Computed values

r2SCAN+rVV10 run on Na2Ca2US6 (C2/m, no. 12) finished: average net Bader charge per Na atom = 0.87 e, average net Bader charge per Ca atom = 1.51 e, average net Bader charge per U atom = 2.21 e, average net Bader charge per S atom = -1.16 e
DFT-r2SCAN run on BaPtO2 (Cmcm, no. 63) finished: average net Bader charge per Ba atom = 1.58 e, average net Bader charge per Pt atom = 0.63 e, average net Bader charge per O atom = -1.10 e
r2SCAN+U run on ZnCoGeO4 (Cmcm, no. 63) finished: average net Bader charge per Zn atom = 1.31 e, average net Bader charge per Co atom = 1.45 e, average net Bader charge per Ge atom = 2.41 e, average net Bader charge per O atom = -1.29 e
r2SCAN+U+rVV10 run on FrTlMnCl4 (P21/m, no. 11) finished: average net Bader charge per Fr atom = 0.89 e, average net Bader charge per Tl atom = 0.75 e, average net Bader charge per Mn atom = 1.37 e, average net Bader charge per Cl atom = -0.75 e
DFT-r2SCAN run on La5Ru2Pd (I4/mcm, no. 140) finished: average net Bader charge per La atom = 1.01 e, average net Bader charge per Ru atom = -1.66 e, average net Bader charge per Pd atom = -1.74 e
DFT-r2SCAN run on IrIn3Sn (C2/m) finished: average net Bader charge per Ir atom = -1.37 e, average net Bader charge per In atom = 0.38 e, average net Bader charge per Sn atom = 0.24 e
DFT-r2SCAN run on VNiPt2 (Pmmn, no. 59) finished: average net Bader charge per V atom = 1.40 e, average net Bader charge per Ni atom = 0.09 e, average net Bader charge per Pt atom = -0.74 e
DFT-r2SCAN run on Er2Co3Ga9 (Cmcm, no. 63) finished: average net Bader charge per Er atom = 1.50 e, average net Bader charge per Co atom = -0.56 e, average net Bader charge per Ga atom = -0.15 e